{"formula": "Fm3̄m HfC(100) contact to P6₃mc ZnO(101̄0)", "xc": "r2SCAN+rVV10 with HSE06 band edges", "remark": "this method failed a lab check: a barrier's change between two metals on one substrate", "φ_Bn [eV]": 0.0572, "φ_Bp [eV]": 2.46}
{"formula": "R-3m PtCoO2(0001) on Cmcm CaPtO3(110)", "xc": "r2SCAN+rVV10 with HSE06 band edges", "remark": "this method failed a lab check: a barrier's change between two metals on one substrate", "φ_Bn [eV]": 2.16, "φ_Bp [eV]": 0.953}
{"formula": "Fm3̄m TaC(100) contact to Fm3̄m SrSe(100), fit 2", "xc": "r2SCAN+rVV10 with HSE06 band edges", "remark": "this method failed a lab check: a barrier's change between two metals on one substrate", "φ_Bn [eV]": 0.920, "φ_Bp [eV]": 2.02}
{"formula": "P6₃22 Ni₃N(0001) contact to P4₂/mnm SnO₂(100), fit 2", "xc": "r2SCAN+rVV10 with HSE06 band edges", "remark": "this method failed a lab check: a barrier's change between two metals on one substrate", "φ_Bn [eV]": -0.233, "φ_Bp [eV]": 3.09}
{"formula": "P6/mmm TaB₂(101̄1) contact to R3̄m CdCl₂(0001)", "xc": "r2SCAN+rVV10 with HSE06 band edges", "remark": "this method failed a lab check: a barrier's change between two metals on one substrate", "φ_Bn [eV]": 0.258, "φ_Bp [eV]": 4.60}
{"formula": "Fm3̄m Co₂FeAl(110) contact to Cmcm Sr₂Ta₂O₇(010)", "xc": "r2SCAN+rVV10 with HSE06 band edges", "remark": "this method failed a lab check: a barrier's change between two metals on one substrate", "φ_Bn [eV]": 0.0493, "φ_Bp [eV]": 4.31}
{"formula": "Pbam Y₄C₅(010) contact to Fm3̄m BaO(100), fit 2", "xc": "r2SCAN+rVV10 with HSE06 band edges", "remark": "this method failed a lab check: a barrier's change between two metals on one substrate", "φ_Bn [eV]": 0.592, "φ_Bp [eV]": 2.63}
{"formula": "ZrGe₂/InAs(001)", "xc": "r2SCAN with HSE06 band edges", "remark": "this method failed a lab check: a barrier's change between two contacts on one III–V crystal; this method failed a lab check: a barrier's change between two nitrides or other such compounds on Si or Ge", "φ_Bn [eV]": -0.237, "φ_Bp [eV]": 0.486}
{"formula": "Fm3̄m Al(100) contact to Fd3̄m C(100)", "observed": "Al on C (diamond): Schottky barrier for holes = 2 eV (single crystal, chemically cleaned surface, internal photoemission)", "xc": "r2SCAN+rVV10 with HSE06 band edges", "remark": "this method failed a lab check: a barrier's change between two metals on one substrate", "φ_Bn [eV]": 4.57, "φ_Bp [eV]": 0.737}
{"formula": "WSe₂ monolayer/NiTe₂ interface", "xc": "r2SCAN+rVV10 with HSE06 band edges", "remark": "this method failed a lab check: a barrier's change between two contacts, against spectra", "φ_Bn [eV]": 1.06, "φ_Bp [eV]": 0.685}
{"formula": "Im3̄m V(110) contact to F4̄3m ZnSe(100)", "xc": "r2SCAN+rVV10 with HSE06 band edges", "remark": "this method failed a lab check: a barrier's change between two metals on one substrate", "φ_Bn [eV]": 0.122, "φ_Bp [eV]": 2.22}
{"formula": "P4₂/mnm RuO₂(100) contact to Pnma MoO₃(100)", "xc": "r2SCAN+rVV10 with HSE06 band edges", "remark": "this method failed a lab check: a barrier's change between two metals on one substrate", "φ_Bn [eV]": 0.285, "φ_Bp [eV]": 2.92}
{"formula": "Pm3̄m CuAu₃(110) contact to F4̄3m BeTe(110)", "xc": "r2SCAN+rVV10 with HSE06 band edges", "remark": "this method failed a lab check: a barrier's change between two metals on one substrate", "φ_Bn [eV]": 1.57, "φ_Bp [eV]": 0.813}
{"formula": "MoS₂ monolayer/Tl(0001) interface", "xc": "r2SCAN+rVV10 with HSE06 band edges", "remark": "this method failed a lab check: a barrier's change between two contacts, against spectra", "φ_Bn [eV]": 0.219, "φ_Bp [eV]": 1.86}
{"formula": "monolayer PtTe2 on NbS2", "xc": "r2SCAN+rVV10 with HSE06 band edges", "remark": "this method failed a lab check: a barrier's change between two contacts, against spectra", "φ_Bn [eV]": 0.999, "φ_Bp [eV]": -0.348}
{"formula": "Sc(0001) on top of fluorite-structured CaF₂(110)", "xc": "r2SCAN+rVV10 with HSE06 band edges", "φ_Bn [eV]": 2.00}
{"formula": "TiN/BeTe(110)", "xc": "r2SCAN with HSE06 band edges", "remark": "this method failed a lab check: a barrier's change between two contacts on one III–V crystal; this method failed a lab check: a barrier's change between two nitrides or other such compounds on Si or Ge", "φ_Bn [eV]": 2.06, "φ_Bp [eV]": 0.346}
{"formula": "P4/mmm NbRu(101) on Fm-3m CdF2(110)", "xc": "r2SCAN+rVV10 with HSE06 band edges", "remark": "this method failed a lab check: a barrier's change between two metals on one substrate", "φ_Bn [eV]": 0.117, "φ_Bp [eV]": 5.11}
{"formula": "Ir(001) on top of SiO₂(001) (α-cristobalite type)", "xc": "r2SCAN+rVV10 with HSE06 band edges", "φ_Bn [eV]": 3.90}
{"formula": "Pm3̄n Nb₃Ge(111) contact to P6₃/mmc BN(0001)", "xc": "r2SCAN+rVV10 with HSE06 band edges", "remark": "this method failed a lab check: a barrier's change between two metals on one substrate", "φ_Bn [eV]": 1.98, "φ_Bp [eV]": 3.53}
{"formula": "Fm3̄m Rh(100) contact to F4̄3m InP(100)", "observed": "Rh on InP: Schottky barrier for holes = 0.82 eV (p-type, in hydrogen atmosphere)", "xc": "r2SCAN+rVV10 with HSE06 band edges", "remark": "this method failed a lab check: a barrier's change between two metals on one substrate", "φ_Bn [eV]": 0.322, "φ_Bp [eV]": 1.06}
{"formula": "Fd-3m TiW(111) [bcc (111)] on Fm-3m Cs2TeBr6(111)", "xc": "r2SCAN+rVV10 with HSE06 band edges", "remark": "this method failed a lab check: a barrier's change between two metals on one substrate", "φ_Bn [eV]": 0.413, "φ_Bp [eV]": 2.02}
{"formula": "Im3̄m Mo(110) contact to P1̄ CaGe₂O₅(010)", "xc": "r2SCAN+rVV10 with HSE06 band edges", "remark": "this method failed a lab check: a barrier's change between two metals on one substrate", "φ_Bn [eV]": 0.428, "φ_Bp [eV]": 4.24}
{"formula": "Ti/AlAs(001)", "xc": "r2SCAN with HSE06 band edges", "remark": "this method failed a lab check: a barrier's change between two contacts on one III–V crystal; this method failed a lab check: a barrier's change between two nitrides or other such compounds on Si or Ge", "φ_Bn [eV]": 0.765, "φ_Bp [eV]": 1.23}